Computed values

formula & space group & system & method & remark & result \\
\hline
Bi2Te2SeS & P-1 & - & DFT-PBEsol & - & lowest ω_opt(Γ) (< 0 if imaginary) 36.33 1/cm \\
La3YO & Pm-3m & - & r2SCAN+SOC & doubtful & density of electronic states g(E) within roughly 0.2 eV on either side of the Fermi level 0.792 states/eV per atom \\
rhombohedral Sr₂SbBr & R-3m & - & PET-OMAD-S (machine-learned potential) & - & bulk modulus 25 GPa \\
orthorhombic IrPdO₄ & Cmmm & biaxially strained by +1.5% in the (001) plane & DFT-r2SCAN & without LO-TO splitting & top zone-centre optical mode 694 1/cm \\